According to r²SCAN + spin-orbit coupling, orthorhombic Rb4PoO (Cmcm) has a magnitude of the valence-band spin splitting of 0.00 meV, an α (VB spin splitting) of 0.00 eV Å, a spin splitting of the conduction band of 0.00 meV and a spin-splitting coefficient α for conduction electrons of 0.00 eV Å.
At the r²SCAN+rVV10 shifted to the HSE06 gap level, monoclinic CsRbMoS4 (P21/m) shows a computed absorption onset relative to the band gap of 0.05 eV, a photon energy hν at the 10 per micron onset of direct absorption of 2.81 eV, a 589 nm absorption coefficient due to k-conserving transitions of 0.00 per μm and an ideal solar cell efficiency η (thickness L = 0.5 μm, direct absorption) of 10.2 %.